## La2YZnS5 (space group Cmc21)
DFT (r2SCAN) results
plasma frequency: 2.49 eV
rms Fermi velocity: 5.58 ×10⁵ m/s
resistivity times mean free path: 45.9 ×10⁻¹⁶ Ω m²
lowest plasma frequency: 1.04 eV
highest plasma frequency: 3.27 eV
resistivity times mean free path along best axis: 27.4 ×10⁻¹⁶ Ω m²

## YScCTe (space group P-6m2)
DFT (r2SCAN) results
absorption of a small sphere in water (400 to 700 nm): 13 μm²/μm³
absorption of a small sphere in water (700 to 1350 nm): 3.8 μm²/μm³

## Sc3Zn3O (space group Fd-3m)
DFT (r2SCAN) results
electrons per atom (filled shells, Sc 3d): 2.0
band centre from the Fermi level (filled shells, Sc 3d): -2.12 eV
electrons per atom (filled shells, Zn 3d): 9.9
band centre from the Fermi level (filled shells, Zn 3d): -7.54 eV
electrons per atom (filled shells, O 2p): 5.0
band centre from the Fermi level (filled shells, O 2p): -6.61 eV

## Ca2La3Ru (space group Immm)
DFT (r2SCAN) results
colour CIELAB (L*): 78
colour CIELAB (a*): 1
colour CIELAB (b*): 8
colour CIELAB (C*): 8

## Ta5Si (space group Cmmm)
DFT (r2SCAN) results
permittivity at 633 nm (ε1): -1.5
permittivity at 633 nm (ε2): 28

## Mn2CoSb (space group Imm2)
DFT (r2SCAN) results
states at the Fermi level per eV per atom of its element (Mn 3d): 0.47
states at the Fermi level per eV per atom of its element (Co 3d): 0.74
states at the Fermi level per eV per atom of its element (Sb 5s): 0.081
states at the Fermi level per eV per atom of its element (Sb 5p): 0.14

## Sr2Pd5As4 (space group Fmmm)
DFT (r2SCAN) results
volume: 20.6 Å³/atom

## cubic perovskite CsYbF3 (space group Pm-3m)
DFT (r2SCAN) results
interband ε2 (3 eV): 0.71
interband ε2 (5 eV): 0.06

## ScMg4Zn5 (space group P4/mmm)
DFT (r2SCAN) results
reflectance (450 nm): 70 %
reflectance (550 nm): 72 %
reflectance (633 nm): 75 %
reflectance (650 nm): 76 %

## KSnSbTe3 (space group P21/m)
r2SCAN+rVV10 results
mean Bader charge (K): 0.81 e
mean Bader charge (Sn): 0.47 e
mean Bader charge (Sb): 0.71 e
mean Bader charge (Te): -0.66 e

## Ba2La3Cr3Ti2O15 (space group Cmmm)
r2SCAN+U results
net magnetic moment: 0.00 μB/atom

## La7VO7Se5 (space group Cmcm)
DFT (r2SCAN) results
electrons per atom (filled shells, O 2p): 4.7
band centre from the valence band top (filled shells, O 2p): -3.59 eV
electrons per atom (filled shells, Se 4p): 4.7
band centre from the valence band top (filled shells, Se 4p): -2.09 eV

## MgZn3W4O16 (space group P2)
DFT (r2SCAN) results
electron mass (along b): 1.2 m_e
electron mass (at 10° from the normal to the bc plane): 1.7 m_e
electron mass (at 10° from c): 3.2 m_e

## NiCuZn5 (space group P4/mmm)
DFT (r2SCAN) results
colour CIELAB (L*): 81
colour CIELAB (a*): 10
colour CIELAB (b*): 1
colour CIELAB (C*): 10

## Y3BiO7 (space group Cmcm)
DFT (r2SCAN) results
field gradient Vzz (Bi): 33.0 ×10²¹ V/m²
field gradient's asymmetry (Bi): 0.33
quadrupole coupling size (Bi): 337 MHz
highest NQR line (Bi): 55.6 MHz

## Nb2Fe3Rh (space group P63/mmc)
DFT (r2SCAN) results
resistivity times mean free path along worst axis: 23.1 ×10⁻¹⁶ Ω m²